Simulation summary

Formula	System	Method	Remark	Result
Hf4CuSi4 on F-terminated diamond(110)	-	r2SCAN with HSE06 band edges	this method failed its lab check	Schottky barrier Φn 0.32 eV; Schottky barrier Φp 4.98 eV
a-Ho0.9Si0.1O1.55 in contact with GaN	-	r2SCAN with hybrid band edges	a learned potential made the glass; this method failed a lab check: barrier for electrons; 4f levels left out	conduction band offset (Ho0.9Si0.1O1.55 relative to GaN) 1.685 eV
EuSi2 on O-terminated diamond(111)	-	r2SCAN with HSE06 band edges	this method failed its lab check	Schottky barrier Φn 2.57 eV; Schottky barrier Φp 2.72 eV
NiAl(110) in contact with Zr-terminated orthorhombic perovskite-structured SrZrO3(010)	-	r2SCAN+rVV10 with HSE06 band edges	-	Schottky barrier Φn 1.92 eV
Ni(111) in contact with β-YF3-structured YF3(111)	-	r2SCAN+rVV10 with HSE06 band edges	-	Schottky barrier Φn 4.15 eV
V3Si on ZnO(10-10)	-	r2SCAN with HSE06 band edges	this method failed its lab check	Schottky barrier Φn -0.11 eV; Schottky barrier Φp 2.61 eV
cubic ZrB12(110)/trigonal Te(10-10) Schottky contact	-	r2SCAN+rVV10 with HSE06 band edges	this method failed a lab check: a barrier's change between two metals on one substrate	Schottky barrier Φn 0.31 eV; Schottky barrier Φp 0.10 eV
Ru(0001)–1L SnS interface	-	r2SCAN+rVV10 with HSE06 band edges	the sheet didn't stay whole; this method failed a lab check: a barrier's change between two contacts, against spectra	Schottky barrier Φn 0.88 eV; Schottky barrier Φp 1.258 eV
RuSb on GaN(000-1)	-	r2SCAN with HSE06 band edges	this method failed its lab check	Schottky barrier Φn 1.74 eV; Schottky barrier Φp 1.42 eV
Zr2Rh on Ge(100)	-	r2SCAN with HSE06 band edges	this method failed its lab check	Schottky barrier Φn 0.62 eV; Schottky barrier Φp 0.04 eV
FeCo2Al on Ge(100)	-	r2SCAN with HSE06 band edges	this method failed its lab check	Schottky barrier Φn 0.64 eV; Schottky barrier Φp 0.01 eV
P63/mmc Zr3Al3C5(0001) on Fm-3m Rb2SnCl6(111)	-	r2SCAN+rVV10 with HSE06 band edges	this method failed a lab check: a barrier's change between two metals on one substrate	Schottky barrier Φn -0.16 eV; Schottky barrier Φp 3.93 eV
tetragonal Ti2N(110)/tetragonal BaS3(100) Schottky contact	-	r2SCAN+rVV10 with HSE06 band edges	this method failed a lab check: a barrier's change between two metals on one substrate	Schottky barrier Φn 0.76 eV; Schottky barrier Φp 1.69 eV
monolayer SnSe on TaN(110)	-	r2SCAN+rVV10 with HSE06 band edges	the sheet didn't stay whole; this method failed a lab check: a barrier's change between two contacts, against spectra	Schottky barrier Φn 0.724 eV; Schottky barrier Φp 0.821 eV
PdIn on AlN(10-10)	-	r2SCAN with HSE06 band edges	this method failed its lab check	Schottky barrier Φn 3.02 eV; Schottky barrier Φp 2.59 eV
Ni in place of Ti at the interface of C54-TiSi2(010) on Si(001)	1.35×10¹⁴ per cm²	HSE06	another sort of site lies lower; an idealized interface; the same calculation in r2SCAN failed its lab check	barrier height for electrons (ΦB,n) 0.51 eV; p-type Schottky barrier height 0.64 eV